{"formula": "V6O13 (hexavanadium tridecaoxide)", "sg": "C2/m", "xc": "DFT (LDA)", "c33 [GPa]": 342, "c44 [GPa]": 67.9, "c66 [GPa]": 57.0}
{"formula": "zinc-blende CdS", "sg": "F-43m", "xc": "DFT (PBE)", "c33 [GPa]": 66.5, "c44 [GPa]": 25.8, "c66 [GPa]": 25.8}
{"formula": "yttrium orthoaluminate perovskite", "xc": "B3LYP", "c33 [GPa]": 376, "c44 [GPa]": 141, "c66 [GPa]": 165}
{"formula": "BaMn2P2", "sg": "I4/mmm", "xc": "BLYP", "c33 [GPa]": 81.4, "c44 [GPa]": 21.2, "c66 [GPa]": 35.3}
{"formula": "cubic rubidium calcium fluoride", "xc": "r2SCAN+D4", "c33 [GPa]": 123, "c44 [GPa]": 20.9, "c66 [GPa]": 20.9}
{"formula": "BaMnF4", "sg": "Cmc21", "xc": "revTPSS", "c33 [GPa]": 64.6, "c44 [GPa]": 19.1, "c66 [GPa]": 20.8}
{"formula": "Bi2ZnB2O7 (bismuth zinc oxyborate)", "sg": "Pba2", "xc": "PBE+D3", "c33 [GPa]": 172, "c44 [GPa]": 55.5, "c66 [GPa]": 45.4}
{"formula": "Ca3Cr2Si3O12", "sg": "Ia-3d", "lab value": "C44 84 GPa (uvarovite, garnet, single crystal, 298 K)", "xc": "HSEsol", "c33 [GPa]": 324, "c44 [GPa]": 89.1, "c66 [GPa]": 89.1}